{"compound": "NbMoN", "space_group": "P4/nmm", "method": "PBEsol with the coupling to phonons", "Sommerfeld coefficient [mJ/(mol K²)]": 2.64}
{"compound": "NiThS2", "space_group": "P3m1", "method": "r2SCAN", "average volume per atom [A^3/atom]": 21}
{"compound": "Ti3N3IF2", "space_group": "Pmmm", "method": "r²SCAN, for the best-conducting or the mean polarisation", "energy ħω_pl of the lowest plasma resonance (highest-conductivity or mean polarisation) [eV]": 12.52}
{"compound": "Li2GeS3", "space_group": "C2/m", "method": "r2SCAN", "clamped-ion dielectric permittivity ε(∞)": 6.88, "lowest optical phonon frequency ω_opt(Γ) [cm^-1]": 110, "maximum zone-center phonon frequency with LO-TO splitting [cm^-1]": 413, "lowest polar phonon frequency [cm^-1]": 140, "birefringence Δn at zero frequency": 1.19}
{"compound": "GeP", "space_group": "P63/mmc", "method": "r²SCAN+rVV10", "E_form [eV/atom]": 0.0, "experiment": "GeP (C2/m): formation enthalpy -21 kJ/mol (298.15 K)"}
{"compound": "Zr3Cd", "space_group": "Pm-3m", "method": "r2SCAN", "E_form [eV/atom]": -0.1}
{"compound": "α-Ti3AlC2", "method": "linear response in PBEsol", "electron-phonon mass enhancement parameter λ": 0.19}
{"compound": "LaIr4Sn3As9", "space_group": "R3", "method": "r²SCAN+rVV10", "average volume per atom [A^3/atom]": 20}